Computed values

the reaction Al(N(CH3)2)2(Cp)* → Al(N(CH3)2)2* + (Cp)* on Al/Ru-terminated RuAl(110) | harmonic transition-state theory on RPBE//rev-vdW-DF2 (remark: an adsorbate's ring lies on the surface, and has nearly left its metal) | log10 of the forward rate constant in s⁻¹ (200 °C): 7.7 | log10 of the forward rate constant in s⁻¹ (300 °C): 8.8 | log10 of the forward rate constant in s⁻¹ (400 °C): 9.7
a shorted capacitor of polar (Pca21) HfO2 (111) between Cr(111) electrodes, 6 cation planes thick, bcc Cr strained to fit the film, abrupt single-domain model, polarization counted from cubic fluorite, planes counted from the interface that the polarization points away from | r2SCAN+rVV10 (remark: not checked against measurements; the electrode is strained by up to 5.6%) | mean cation Bader charge in cation plane 1: 2.52 e | mean cation Bader charge in cation plane 2: 2.66 e | mean cation Bader charge in cation plane 3: 2.66 e | mean cation Bader charge in cation plane 4: 2.66 e | mean cation Bader charge in cation plane 5: 2.66 e | mean cation Bader charge in cation plane 6: 2.42 e